DFT results

At the LAK level, MgTiCdGa (space group Pmmm) (-1% biaxial strain in the (010) plane) shows a 589 nm reflectivity of 47.96 %, a n at 589 nm of 3.305, a 589 nm extinction coefficient of 2.621, a n at 193 nm of 0.808 and a 193 nm extinction coefficient of 2.626.
At the PBEsol level, In$_3$Ga$_3$NSb$_5$ (space group Pmm2) shows a 589 nm reflectivity of 72.60 %, a n at 589 nm of 2.450, a 589 nm extinction coefficient of 4.885 and a 193 nm extinction coefficient of 2.214.
At the r2SCAN level, dimolybdenum nitride (space group I4$_1$/amd) shows a 589 nm reflectivity of 56.57 %, a n at 589 nm of 4.514 and a n at 193 nm of 1.577.
At the MVS level, AuSbSn (space group R$\bar{3}$m) shows a 589 nm reflectivity of 75.75 %, a n at 589 nm of 1.969, a 589 nm extinction coefficient of 4.865, a n at 193 nm of 0.786 and a 193 nm extinction coefficient of 1.985.